Calculated properties

- a-HfO2 with an OH site density of 6.7 sites/nm², reaction HfCl4 → HfCl3* + Cl* at a full inhibitor layer of methanethiol (bound by MeSH + OH* → CH3S* + H2O; 3.3 per nm²), at a gas pressure of 10 Pa, in a 1.19 nm² simulation cell: transition-state theory on rev-vdW-DF2//r2SCAN+rVV10 (remark: not checked against measurements; from a constrained structure, not a true saddle; one patch of a glass that a learned potential made; the constraint may raise the top; the product can fall back, so it assumes a further step that takes 1 s; with estimated vibrations) log10 of the net rate per site in s⁻¹ at 150 °C, ignoring competing reactions -3.1, log10 of the net rate per site in s⁻¹ at 250 °C, ignoring competing reactions -4.5, log10 of the net rate per site in s⁻¹ at 350 °C, ignoring competing reactions -5.9
- clean ruthenium (0001) surface, reaction [C6H6N]* + Si(OH)(OtBu)3 → OH* + [C6H6N]Si(OtBu)3* (Si(OH)(OtBu)3 = tris(tert-butoxy)(hydroxy)silane) at a full inhibitor layer of aniline (bound by aniline → C6H6N* + ½ H2; 1.9 per nm²), at a gas pressure of 10 Pa, in a 1.57 nm² simulation cell: transition-state theory on rev-vdW-DF2//r2SCAN+rVV10 (remark: not checked against measurements; an unconfirmed saddle; the product can fall back, so it assumes a further step that takes 1 s; with estimated vibrations) log10 of the net rate per site in s⁻¹ at 150 °C, ignoring competing reactions -9.6, log10 of the net rate per site in s⁻¹ at 250 °C, ignoring competing reactions -10.8, log10 of the net rate per site in s⁻¹ at 350 °C, ignoring competing reactions -11.6
- clean tungsten (110) surface, reaction [C5H7O2]* + Ru(tmm)(CO)3 → [C5H7O2]Ru(tmm)(CO)2* + CO (Ru(tmm)(CO)3 = tricarbonyl(trimethylenemethane)ruthenium) at a full inhibitor layer of acetylacetone (enol) (bound by Hacac → C5H7O2* + ½ H2; 2.7 per nm²), at a gas pressure of 10 Pa, in a 1.48 nm² simulation cell: transition-state theory on optB88-vdW//r2SCAN+rVV10 (remark: not checked against measurements; a higher saddle may lie on the way; from a constrained structure, not a true saddle; the product can fall back, so it assumes a further step that takes 1 s; the top may be a constrained point on the way into the layer; with estimated vibrations) log10 of the net rate per site in s⁻¹ at 150 °C, ignoring competing reactions -27.8, log10 of the net rate per site in s⁻¹ at 250 °C, ignoring competing reactions -23.1, log10 of the net rate per site in s⁻¹ at 350 °C, ignoring competing reactions -19.9
- a-SiO2 with an OH site density of 4.1 sites/nm², reaction O-H* + Ir(MeCp)(chd) → O-Ir(MeCp)(chd·H)* (Ir(MeCp)(chd) = (1,3-cyclohexadiene)(methylcyclopentadienyl)iridium) at a full inhibitor layer of (dimethylamino)trimethylsilane (bound by SiMe3(NMe2) + H* → SiC3H9* + C2H7N; 2.8 per nm²), less one molecule per cell,, at a gas pressure of 10 Pa, in a 1.45 nm² simulation cell: transition-state theory on ωB97M-V//r2SCAN+rVV10 (remark: not checked against measurements; one patch of a glass that a learned potential made; the product can fall back, so it assumes a further step that takes 1 s; the slab has a lower form; with estimated vibrations) log10 of the net rate per site in s⁻¹ at 150 °C, ignoring competing reactions -20.5, log10 of the net rate per site in s⁻¹ at 250 °C, ignoring competing reactions -19.5, log10 of the net rate per site in s⁻¹ at 350 °C, ignoring competing reactions -18.8